DFT results

cobalt monoboride (space group Pnma) by HSE06 hybrid DFT -> lowest optical phonon frequency at Γ (imaginary shown as negative) 197.2 cm-1
MgMoO6RaSr (space group F-43m) by HSE06 hybrid DFT -> lowest optical phonon frequency at Γ (imaginary shown as negative) 52.06 cm-1
CsRbOsO4 (space group I-4) by HSE06 hybrid DFT -> lowest optical phonon frequency at Γ (imaginary shown as negative) 53.06 cm-1
intermetallic Ta4CoCuAl4 (space group Amm2) by r2SCAN meta-GGA -> lowest optical phonon frequency at Γ (imaginary shown as negative) 89.59 cm-1
intermetallic Au2PdSn (space group R3m) by DFT (PBEsol) -> lowest optical phonon frequency at Γ (imaginary shown as negative) 73.47 cm-1
ZnO (space group P42/mmc) by DFT (PBEsol) (remark: doubtful) -> lowest optical phonon frequency at Γ (imaginary shown as negative) 26.84 cm-1
intermetallic Nb2Ni (space group I4/mcm), (100) in-plane biaxial strain of +0.8% by DFT (PBEsol) -> lowest optical phonon frequency at Γ (imaginary shown as negative) 92.27 cm-1
antiperovskite OSnSr3, -0.8% uniaxial deformation along [001] by r2SCAN meta-GGA -> lowest optical phonon frequency at Γ (imaginary shown as negative) 84.31 cm-1